hydroxylated wz-ZnO(0001) with 5.6 bridging OH per nm², reaction OH* + MeSO3H → O3SMe* + H2O (surface group's replacement), cell cross-section 1.08 nm² parallel to the surface by ωB97M-V//r2SCAN+rVV10 (remark: not checked against measurements; the polar slab has an unscreened field) -> energy of reaction from isolated reactants to isolated products, at the best site identified -1.84 eV
dissociation of adsorbed SiCl$_{3}$F into adsorbed SiCl$_{2}$F and adsorbed Cl on the Ru/Si-terminated (110) surface of CsCl-type RuSi by RPBE//rev-vdW-DF2 (remark: not checked against measurements) -> reaction energy at infinite separation of the adsorbed species -0.53 eV
Br atom transfer from adsorbed SiBr$_{3}$CH$_{3}$ to the Si-terminated (112) surface of tetragonal MoSi$_{2}$, leaving SiBr$_{2}$CH$_{3}$* by optB88-vdW//rev-vdW-DF2 (remark: not checked against measurements) -> reaction energy at infinite separation of the adsorbed species -1.43 eV
C$_{2}$H$_{2}$* → 2 CH* on C-precovered Ir(111) (3.9 C/nm²), 1.03 nm² of surface per periodic cell by RPBE//rev-vdW-DF2 (remark: not checked against measurements; the search may have missed a lower arrangement of the layer) -> reaction energy at infinite separation of the adsorbed species -0.23 eV